Computed values

DFT (r2SCAN) predicts that NiAs-type FeSb has a magnetic moment of 0.00 μB/atom.
DFT (r2SCAN) predicts that AlSeF7 (P1) (no spin) has a formation energy of -2.68 eV/atom.
r2SCAN+rVV10 gives monoclinic Hf$_2$O$_{12}$C$_4$ (P2$_1$/c, no. 14) a density of 4.33 g/cm³, an energy above competing phases of 82 meV/atom and a cohesive energy of 6.48 eV/atom.
DFT (r2SCAN) predicts that cubic Ir$_6$NiGe$_{14}$ (Im$\bar{3}$m, no. 229) has a magnetic moment of 0.00 μB/atom.
DFT (PBEsol) predicts that tetragonal Fe$_2$YB$_2$ (I4/mmm, no. 139) has a volume of 11.8 Å³/atom.
r2SCAN+rVV10 predicts that triclinic ZrSc$_2$Y$_2$P$_3$ (P1, no. 1) has a magnetic moment of 0.01 μB/atom.
DFT (r2SCAN) predicts that tetragonal TaCo$_2$Ge (I4/mmm, no. 139) has a magnetic moment of 0.00 μB/atom.
HSE06+D3 gives Cu2ZnMn3O8 (P4332) a calculated least direct gap of 1.28 eV and a density of 5.76 g/cm³.